Computed values

Formula, Case, Method, Remark, Result
bare Co(0001), "surface Co atom (bonded to 9 Co, and to Mo of the adsorbate; 0.2 Å below the adsorbate-free surface's top heavy atom) beside the adsorbed product of the step MoOCl4 → MoOCl3* + Cl*, coverage 1.19 per nm²", r2SCAN on r2SCAN+rVV10 geometries, the product may have lower forms, "initial-state Bader charge of Co (no core hole) -0.17 e; Co Bader charge (core-hole state, incl. hole charge) -0.23 e; m_spin at the Co site (ground state) 1.40 μB; local spin magnetic moment on Co in the core-hole state 0.18 μB"
"bare CoSi2(111), ending in a Si-Co-Si trilayer", "surface Co atom (bonded to 7 Si, and to S of the adsorbate; 0.5 Å below the adsorbate-free surface's top heavy atom) beside reacted H2S (split into SH (on Co and Si) and H (on Co)), coverage 0.91 per nm²", r2SCAN on r2SCAN+rVV10 geometries, other products may be lower, "initial-state Bader charge of Co (no core hole) -0.78 e; Co Bader charge (core-hole state, incl. hole charge) -0.55 e"